DFT results

Task: estimate the LDA result for ordered Al₀.₅In₀.₅N [R3̄m].
Answer: calculated VBM–CBM gap 1.63 eV
When Al0.5In0.5N (alloy, wurtzite, P63mc) is measured, the optical gap is 2.56 eV (film, sputtered on sapphire, degenerate n-type 10^20-10^21 cm-3, Burstein-Moss shifted).

Q: What does LDA (VWN) give for YInN2 [P21/m] (+3% biaxial strain in the (010) plane)?
A: The calculated VBM–CBM gap is 0.29 eV.

Task: estimate the HSEsol result for Ti₂GeO₆ [C222] (+2.4% uniaxial deformation along [100]).
Answer: calculated VBM–CBM gap 5.39 eV

Task: estimate the r2SCAN result for TiWO₅ [Pmn2₁] (shear strain of +4.5% between the [010] and [001] directions).
Answer: calculated VBM–CBM gap 1.16 eV